| Crystal | Space group | System | Theory | Remark | Result |
|---|---|---|---|---|---|
| beta-Ga<sub>2</sub>O<sub>3</sub> | C2/m | Li-H pair (Li<sub>Ga</sub>–H<sub>i</sub>), at the Ga site with 4 O neighbors (average distance 1.84 Å), spin moment 1 μB in the 0 charge state and 0 μB in the -1 charge state | DD-r2SCAN | the host also self-traps holes; from an extrapolated curve; such barriers missed their lab check, and real ones can be far lower | classical barrier for hole capture at charge state -1 (configuration-coordinate diagram) 0.17 eV |
| monoclinic HfO<sub>2</sub> | - | N-N pair (NO–NO), on O bonded to 3 Hf at 2.08 Å on average and O bonded to 3 Hf at 2.08 Å on average, magnetization 1 μB per cell at charge +3 and 2 μB per cell at charge +2, not the lowest-energy form at charge +2 | HSE | it has rearranged away from the named sites; such barriers missed their lab check, and real ones can be far lower | classical electron-capture energy barrier from the crossing of the configuration-coordinate curves, initial charge +3 1.22 eV; Marcus barrier for conduction-band electron capture by the +3 charge state 0.64 eV |